DFT results

| formula | symmetry | case | functional | length of the most stretched W–C bond at 0% shear strain [Å] | length of the most stretched W–C bond at 1.4% shear strain [Å] | length of the most stretched W–C bond at 3.5% shear strain [Å] | length of the most stretched W–C bond at 7% shear strain [Å] | length of the most stretched W–C bond at 10.5% shear strain [Å] | length of the most stretched W–C bond at 12.2% shear strain [Å] |
|---|---|---|---|---|---|---|---|---|---|
| tungsten carbide WC | P-6m2 | WC structure, sheared on the (0001) plane in the [1-100] direction with 8 GPa superimposed hydrostatic pressure, other stresses relaxed, stress and strain measured from the pressurized state | r2SCAN | 2.186 | 2.201 | 2.226 | 2.273 | 2.331 | 2.371 |